MgTaO3 in Cmcm, orthorhombic by LAK → density of states within about 0.2 eV of the Fermi level 0.132 states/eV per atom
Ag2Cu3 in R-3m, rhombohedral by PBEsol → formation energy 0.11 eV/atom
PbCd2SnTe4 in Pmmm, orthorhombic by HSE12s → computed band gap 0.00 eV
PbPtO3 in Cmcm, orthorhombic by r2SCAN → volume 13.1 Å³/atom
BaNiCl6 in R-3m, rhombohedral by BEEF-vdW → onset of strong absorption (10 per μm) 0.851 eV, reflectance at 589 nm 6.710 %, refractive index at 589 nm 1.292, extinction coefficient at 589 nm 0.535, refractive index at 193 nm 2.045, extinction coefficient at 193 nm 0.388
Al8As3Sb5 in R3m, rhombohedral, at a pressure of 8 GPa by HSE06 → volume 24.2 Å³/atom
CaInF6 in Fm-3m by r2SCAN → lattice constant a 8.643 Å, density 2.767 g/cm³, mean distance to the nearest neighbour 2.096 Å, shortest distance from Ca to its first shell of neighbours 2.247 Å, longest distance from Ca to its first shell of neighbours 2.247 Å
TaIrCuIn in F-43m by vdW-DF-C09 (remark: doubtful: the gap is so narrow that the bands may be inverted) → mean electron effective mass 1.15 m_e
SrHfTeO6 in P312, trigonal by N12 (remark: doubtful) → hole mass (harmonic mean over directions) 5.231 m_e
FeVAs2O8F2 in P-1, triclinic by r2SCAN → net magnetic moment 0.36 μB/atom
ZrAuSb in Pnma, orthorhombic by PET-OMat-S (machine-learned potential) → formation energy -0.40 eV/atom
PbCd2SnS4 in Pmmm, orthorhombic by SevenNet-l3i5 (machine-learned potential) → shear modulus (Hill average) 25.68 GPa, Young's modulus (Hill average) 67.33 GPa, Poisson's ratio (Hill average) 0.311, longitudinal speed of sound in a polycrystal 3.938 km/s, transverse speed of sound in a polycrystal 2.063 km/s, elastic Debye temperature 240.3 K
Pd7Al in I4/mmm, +1.6% biaxial strain in the (001) plane by GFN1-xTB (tight binding) → volume 15.5 Å³/atom
SrNiSeO6 in P312, trigonal, fixed SrNiTeO6 cell by PBEsol → shear modulus (Hill average) 49.57 GPa, Young's modulus (Hill average) 123.3 GPa, elastic constant C11 196.1 GPa, elastic constant C12 57.07 GPa, elastic constant C13 34.70 GPa
La4TiPS2 in P2/m, monoclinic by PBEsol → net magnetic moment 0.34 μB/atom
CuRuFeAl in F-43m, cubic by MACE-MPA-0 (machine-learned potential) → lowest optical phonon at the zone centre (negative if imaginary) 149.0 cm⁻¹